DFT results

[HSE06 on r2SCAN geometries] a-GaZnO (Ga:Zn = 1:1), Zn atom (bonded to 4 O; 3.98 Å from the defect) at an O vacancy (charge +2; the missing O was bonded to 4 Zn; nearest metals Zn at 1.8 Å, Zn at 2.1 Å, Zn at 2.4 Å, Zn at 2.5 Å and Ga at 3.0 Å) (remark: such values missed their lab check; a learned potential made the glass): quadrupole coupling C_Q of ⁶⁷Zn = 21.0 MHz
[LC-ωPBE-D3(BJ)/SMD//B3LYP-D4] aqueous-phase oxidation of GeH2(OH)-SiH3 (a model cluster for SiGe) with H2SO5 at the Ge-Si bond, 3 further explicit waters, etchant at 1 mol/L, its parts already together, multistep oxidation (remark: this method missed its lab check): Gibbs energy of the reactant complex relative to the separated reactants (25 °C) = 9.8 kJ/mol, Gibbs energy of the intermediate relative to the separated reactants (with the bond whole, 25 °C) = 78.0 kJ/mol, Gibbs energy of the second transition state relative to the separated reactants (Ge-O forms, Ge-Si breaks, O-O breaks and H transfer, 25 °C) = 99.3 kJ/mol, Gibbs energy of the product complex relative to the separated reactants (25 °C) = -449.3 kJ/mol
[r²SCAN] substitutional N on an O site near the amorphous SiO2/amorphous InGaZnO4 interface, 0.8 Å into the amorphous InGaZnO4 from interface 1, at a site bonded to 1 Ga + 1 In + 1 Si (remark: one site in one model; includes a wider rearrangement of the stack; not converged with the cell's size; an unsure charge correction; the same calculation in HSE06 missed its lab check): effective correlation energy U (charge +4) = -0.84 eV, effective correlation energy U (charge +3) = 0.42 eV
[r²SCAN] N on O's site with added H near the interface of amorphous Al2O3 on β-Ga2O3(-201), 3.3 Å into the β-Ga2O3 from interface 1 (remark: one site in one model; the passivant doesn't stay bonded at the defect; not checked against measurements): binding energy (positive if bound) relative to interstitial H 4.3 Å into the β-Ga2O3 (Fermi level at the VBM of β-Ga2O3) = -0.51 eV
[optB88-vdW//rev-vdW-DF2] elementary reaction cyclo[CH(SiCl2)CHCHCHCH]_ads → cyclo[CH(SiCl)CHCHCHCH]_ads + Cl_ads over Si/Ti-terminated C54-type TiSi2(131) (axis setting a < b < c) (remark: the same calculation in rev-vdW-DF2 missed its lab check; the saddle has no imaginary mode on a rigid slab; the barrier may be too low, as DFT didn't follow the whole path): activation barrier from the adsorbed reactant = 0.12 eV
[HSE06+D3(BJ)//r2SCAN+rVV10] a 6-atom Fe cluster on α-cristobalite SiO2(101) with 4.9 single silanols per nm², lowest form found, unreacted with the surface (remark: the same calculation in r2SCAN+rVV10 missed its lab check; may include a change of the surface itself; rests on an intact structure that is metastable against reacting with the surface): binding energy per atom against isolated adatoms (positive if bound) = 1.21 eV, binding energy per atom against free atoms (positive if bound) = 1.79 eV, energy to split into adsorbed clusters of 4 and 2 atoms = 3.50 eV
[LAK on r2SCAN geometries] a-InGaO (In:Ga = 1:2), O atom (bonded to 1 In and 2 Ga at 1.89 to 2.20 Å), defect-free, quenched sample 3 (remark: such values missed their lab check; a learned potential made the glass): quadrupole coupling C_Q of ¹⁷O = 4.28 MHz
[PBEsol on r2SCAN geometries] excess Sr atom dissolved in OSG (SiCOH) with 1 methyl : 3 Si, charge 0, mean over cells' lowest sites (remark: not checked against measurements; the glass is a bond-switching model): solution energy (against bulk Sr) = -0.33 eV, solution energy (against a free Sr atom) = -2.15 eV
[r2SCAN with semicore states] a-InGaO (In:Ga = 3:1), In atom (bonded to 6 O at 2.09 to 2.23 Å), defect-free, quenched sample 5 (remark: such values missed their lab check, which had only other elements; a learned potential made the glass): quadrupole coupling C_Q of ¹¹⁵In = 174 MHz
[ωB97M-V/C-PCM//B3LYP-D4 with no outer waters] [La(C2O4)(H2O)7]^+ + C2O4^2- = [La(C2O4)2(H2O)4]^- + 3 H2O (aqueous), ligand, in any protonation state: oxalate (remark: the same calculation in ωB97M-V/SMD missed its lab check): log10 of the binding constant at 25 °C = 13.8
[r2SCAN molecular dynamics] initially bare Al(111), then modified (added F: 29.0 per nm²), recoil ejection of Al from the surface, kick along the outward normal to the Al atom, which has 6 Al-F and 3 Al-Al bonds to the surface and lies 0.98 Å below the highest atom, 0.83 nm² cell at 0 K, one trajectory after a recoil of 22.91 eV: kinetic energy of the Al along the normal (at 35.24 fs) = 7.81 eV, kinetic energy of the Al along the normal (at 41.44 fs) = 6.72 eV, kinetic energy of the Al along the normal (at 49.55 fs) = 5.55 eV, kinetic energy of the Al along the normal (at 56.92 fs) = 4.76 eV, kinetic energy of the Al along the normal (at 66.52 fs) = 4.02 eV
[B3LYP-D4/C-PCM] rupture of the Si–O bond of Si(OH)3-OSi(NH2)3 (a model cluster for silicon oxynitride) by a water molecule with the aid of H3PO4 in aqueous solution, 3 further explicit waters, etchant at 1 mol/L, associative path (remark: this method missed its lab check): Gibbs energy rise at 25 °C (between the two points that set ωB97M-V's barrier) = 95.7 kJ/mol
[optB86b-vdW on r2SCAN geometries] Ni3Si (space group Pm-3m), Ga migration by the vacancy mechanism, on Ni's site, paired with a vacancy of Ni (remark: not checked against measurements; an upper bound; activation energies built on it missed their lab check): migration barrier (in all three dimensions) = 0.96 eV, top of the highest hop in which the guest moves (above the lowest guest-vacancy pair) = 0.64 eV
[LDA] monoclinic P21/c Hf0.5Zr0.5O2 with 3.12% anion-site N doping and 1.56% of O sites vacant for charge compensation, clamped to the polar phase's (111) plane at -2% biaxial strain, in its own lowest orientation, one quasi-random Hf16Zr16O61N2 cell (remark: not checked against measurements; the monoclinic phase is strongly distorted): theoretical band gap (counting any defect levels) = 3.4 eV
[ωB97X-D3(BJ)] gaseous Ta(CH3)2I3: dipole moment = 0.74 D
[rev-vdW-DF2] MoF5(ads) on Zn-precovered Mo(110) with an Zn areal density of 14.3 × 10^14 cm⁻², 1.12 nm² cell: net Bader charge on the adsorbate = -1.39 e, work function change on adsorption = 0.74 eV, highest harmonic wavenumber of the adsorbate = 649 cm-1
[r2SCAN ΔSCF on r2SCAN+rVV10 geometries] bare hexagonal La2O3(0001), C atom (bonded to 3 H and C; one of 2 alike) of intact adsorbed acetylacetone (enol), coverage 0.83 per nm² (remark: not checked against measurements; at best metastable, as a reacted form is lower; a little less sure, as it converged slowly): core-level C 1s binding-energy shift (relative to C bonded to 3 H and C in gaseous Hacac, a mean over 2 such atoms) = -1.59 eV, final-state (screening) part of the C 1s shift (relative to C bonded to 3 H and C in gaseous Hacac, a mean over 2 such atoms) = -1.17 eV
[r²SCAN] monoclinic HfO2 (space group P21/c), Ti on Hf's site next to a vacancy of O, on the O site with 3 Hf neighbours at a mean 2.08 Å, net spin 0 μB at charge +2 and 1 μB at charge +1 (remark: such energies were too low in their lab check): vertical emission energy if radiative (electron capture at charge +2) = 1.14 eV, vertical photoionization energy (electron release from charge +1) = 2.97 eV
[r2SCAN on HSE06 geometries] ordered Hf0.5Zr0.5O2 (space group Pc), lanthanum dopant on a hafnium site complexed with a scandium dopant on a hafnium site (La_Hf–Sc_Hf), polar orthorhombic phase, Hf and Zr in alternate (001) planes, charge -1, spin 1/2, about C1 symmetry, nucleus: La with 8 O at 2.30 to 2.94 Å, part of the defect, 2.31 Å from the atom with the most spin (remark: this charge is never the stable one): net spin on the atom (in its Voronoi cell) = 0.033 electrons
[r²SCAN] one extra Ge atom in amorphous SiC:H containing 42% H, charge 0, mean over cells' lowest sites (remark: this method missed its lab check; the glass is a bond-switching model): distance from Ge to its nearest atom = 1.67 Å
[rev-vdW-DF2] elementary step CH3CH* + * → CH3C* + H* on Ir(100): C-H distance in the transition state (breaking bond) = 1.39 Å, magnitude of the transition state's imaginary frequency (rigid slab) = 334 cm-1, net Bader charge on the adsorbate in the transition state = -0.22 e, zero-point correction to the forward barrier = -0.15 eV
[RPBE] single Hf adatom on bare CoSi2(111), ending in a Si-Co-Si trilayer (remark: the same calculation in r2SCAN+rVV10 missed its lab check on metal adatoms): adsorption energy from the free atom (negative if bound) = -6.716 eV
[HSE06 on r2SCAN geometries] amorphous In-Ga-Zn oxide (In:Ga:Zn = 2:3:1), H atom (of a hydroxyl; nearest O at 0.973 and 2.18 Å; its O has Zn at 2.08 Å (which has 5 O), In at 2.23 Å (6 O), In at 2.28 Å (7 O)) at interstitial H (charge +1; as a hydroxyl; nearest metals Zn at 2.5 Å, In at 2.7 Å, Zn at 2.7 Å, In at 2.8 Å and Ga at 3.1 Å) (remark: such values missed their lab check, which had only other elements; a learned potential made the glass; includes a lasting rearrangement of the glass): quadrupole coupling C_Q of ²H = 0.276 MHz, field-gradient asymmetry η = 0.03
[r2SCAN+rVV10] isolated In adatom on Ta(110) (remark: this method missed its lab check on barriers): hopping diffusion barrier in the easiest direction = 0.140 eV